Simulation summary

crystal	space group	system	functional	remark	calculated electronic band gap [eV]	expt.
CaSn3PbS5	Imm2	-	HISS	-	0.63	-
tetragonal HfIn4Ta	P4/mmm, no. 123	+2% biaxial strain in the (001) plane	BLYP	-	0.00	-
trigonal Ge5Si	P3m1, no. 156	+1.6% uniaxial strain along [0001]	r2SCAN0	doubtful: the run may have ended in a false, metastable or unconverged electronic or spin state	1.66	-
ilmenite-type MgO3Ti	-	+2% biaxial strain in the (11-20) plane	DFT (PBEsol)	-	3.50	unstrained MgO3Ti (R-3): band gap 3.7 eV (298 K)
tetragonal Al2RuW	P4/mmm, no. 123	-	r2SCAN meta-GGA	-	0.00	-
monoclinic OsSSb	P2_1/c, no. 14	-	DD-r2SCANH	-	1.66	band gap 1.2 eV (thermal gap, from data above 700 K, resistivity vs temperature)
monoclinic ordered WSe0.25Te1.75	Cm, no. 8	-	r2SCAN+rVV10	-	0.93	-
monoclinic Ag4Ba3SrTe6	Cm, no. 8	-	HSE06 hybrid DFT	-	2.05	-
tetragonal Al2SSi	I-42d, no. 122	-	MS2	-	1.52	-
monoclinic O3PdTe	P2_1/m, no. 11	-1% biaxial strain in the (001) plane	GW (G₀W₀@r2SCAN)	-	1.62	-
orthorhombic BaCo2N2Pd2Sr3	Fmmm, no. 69	-0.5% biaxial strain in the (010) plane	HSE06 hybrid DFT	-	0.00	-
BeCd3Te3Se	R3m	-	HSE06 hybrid DFT	-	1.87	-